Simulation summary

Within DFT-r2SCAN, monoclinic LaRhSn (space group C2/m, No. 12) is found to have an interband ε<sub>2</sub> at 3 eV of 14 and an interband ε<sub>2</sub> at 5 eV of 9.6.
Within DFT-r2SCAN, La3Au4Si4 (space group Immm) is found to have an interband ε<sub>2</sub> at 3 eV of 16 and an interband ε<sub>2</sub> at 5 eV of 7.9.